[r2SCAN+rVV10] otherwise unpassivated GaN(11-20) surface, reaction N2H4(g) + C2H5* → N2H3* + C2H6(g) (exchange with a surface group; the molecule's H atom bonds to the surface group's C atom, and the rest of the molecule stays on the surface) at a surface Ga atom, neighbouring N site occupied by H, cell area 1.14 nm²: transition-state interatomic distance of the H–C bond made in the reaction = 1.29 Å, transition-state interatomic distance of the N–H bond broken in the reaction = 1.52 Å, transition-state interatomic distance of the Ga–C bond broken in the reaction = 2.11 Å, minimum possible magnitude of the imaginary frequency at the saddle point = 855 cm-1
[r2SCAN+rVV10] β-Si3N4(0001) with 6.0 NH2 and 6.0 NH per nm², reaction N-H* + Y(MeCp)3 → N-Y(MeCp)2* + MeCpH (first ligand exchange), 1.50 nm² cell: TS bond length of the new H-C bond = 1.27 Å, TS bond length of the new Y-N bond = 2.45 Å, saddle-point distance R(N···H) of the bond broken in the reaction = 1.64 Å, Y-C distance at the transition state (a bond that the reaction breaks, shortest of 5) = 2.75 Å, Y-C distance at the transition state (a bond that the reaction breaks, longest of 5) = 3.09 Å, lower limit on ν_i of the TS imaginary mode = 597 cm-1
[r2SCAN+rVV10] hydroxylated monoclinic HfO2(-111), with 2.3 terminal OH and 2.3 bridging OH per nm², reaction O-InMe2* + H2O → O-InMe(OH)* + CH4 (co-reactant's ligand exchange; following O-H* + InMe3 → O-InMe2* + CH4; the grafted In is bonded to one O and one OH of the surface), 1.31 nm² cell: TS bond length of the new H-C bond = 1.36 Å, TS bond length of the new In-O bond = 3.13 Å, saddle-point distance R(O···H) of the bond broken in the reaction = 1.29 Å, saddle-point distance R(In···C) of the bond broken in the reaction = 2.38 Å, lower limit on ν_i of the TS imaginary mode = 1085 cm-1